Calculated properties

Compound; Space group; Functional; Result
C₁₂H₁₄Cl₂N₂Pd; P-1; r2SCAN+rVV10; enthalpy of formation -0.15 eV/atom
AgIn12Bi3; P4/mmm; r2SCAN; (ρλ)_max (worst transport axis) 25.8 ×10⁻¹⁶ Ω m²
Cr₃(P₂O₇)₂; P-1; r2SCAN+U; "electron density-of-states effective mass 6.2 m_0; CB effective density of states at 300 K 3.9e+20 per cm³; gap to the next-higher conduction band in the same spin channel 0.01 eV; hole density-of-states effective mass 16 m_0; 300 K effective density of valence-band states NV 1.6e+21 per cm³; splitting between the top valence band and the next same-spin band 0.53 eV"
TlMnVSe₃; Cmcm; r2SCAN; "average QTAIM atomic volume of Tl 29.1 Å3; average QTAIM atomic volume of Mn 12.6 Å3; average QTAIM atomic volume of V 11.3 Å3; average QTAIM atomic volume of Se 29.3 Å3"